{"formula": "beta-silicon nitride", "sg": "P6₃/m", "case": "C substituting for N next to a missing N atom, charge -1, spin 1/2, on the N site with 3 Si at a mean 1.73 Å and the N site with 3 Si at a mean 1.74 Å, about Cs symmetry, nucleus: N with 3 Si at 1.73 to 1.74 Å, 4.16 Å from the atom with the most spin, mean of 2 alike", "xc": "r2SCAN on HSE06 geometries", "remark": "in a test radical the isotropic part was over 25% off the all-electron value", "isotropic ¹⁴N hyperfine coupling a [MHz]": 2.48, "axial ¹⁴N hyperfine coupling b (A∥ = a + 2b) [MHz]": 0.21}
{"formula": "gas-phase dissociation GaH(NEtMe) → GaH + NEtMe", "xc": "B2GP-PLYP-D3(BJ)//ωB97X-D3(BJ)", "remark": "not checked against measurements", "bond dissociation energy at 0 K [eV]": 1.71}
{"formula": "NiAl", "sg": "Pm-3m", "case": "Co migration by the vacancy mechanism, on Al's site, paired with a vacancy of Al", "xc": "RPBE on r2SCAN geometries", "remark": "not checked against measurements; an upper bound; activation energies built on it missed their lab check", "migration barrier (in all three dimensions) [eV]": 1.75, "top of the highest hop in which the guest moves (above the lowest guest-vacancy pair) [eV]": 0.93}
{"formula": "second intermediate in the aqueous cleavage of the Si-O bond of Si(OH)F2-OSiH3 (a cluster model of SiO2) by HO2⁻ (keeping its O-O bond)", "case": "3 further explicit waters, etchant at 1 mol/L, associative path; at this point: adduct", "xc": "ωB97M-V/SMD//B3LYP-D4", "Si-O Wiberg bond order (bond to the leaving group)": 0.59, "intrinsic atomic orbital charge on the central Si [e]": 1.89, "intrinsic atomic orbital charge on the leaving O [e]": -1.04}
{"formula": "CCCHCO_ads on tungsten (110)", "xc": "RPBE//rev-vdW-DF2", "remark": "the same calculation in rev-vdW-DF2 missed its lab check", "formation energy (against CH4(g), H2O(g) and H2(g)) [eV]": 4.61}
{"formula": "HZO", "sg": "P1̄", "case": "Ta substituting for Zr, chemically ordered alloy", "xc": "HSE06", "remark": "this method missed its lab check", "highest stable charge [e]": 1, "lowest stable charge [e]": -1}
{"formula": "dissociation of adsorbed SiCl₂F into adsorbed SiCl₂ and an adsorbed F atom on Si-terminated IrSi(011) (axes b < a < c)", "xc": "rev-vdW-DF2", "remark": "this method missed its lab check", "activation barrier from the adsorbed reactant [eV]": 0.31}
{"formula": "clean C54-TiSi₂(001)", "case": "surface Ti atom (bonded to 8 Si, and to Br of the adsorbate; 0.1 Å above the adsorbate-free surface's top heavy atom) beside reacted HBr (split into Br (on Ti) and H (on Si and Ti)), adsorption density 0.64 nm⁻²", "xc": "r2SCAN ΔSCF on r2SCAN+rVV10 geometries", "remark": "its lab check passed, but had no case like this; the thin slab distorts; the surface is metastable, as it has a lower form; its calibration, in a metal, may not carry over; other products may be lower", "core-level Ti 2p3/2 binding energy (from the Fermi level, calibrated to one measured line) [eV]": 454.23}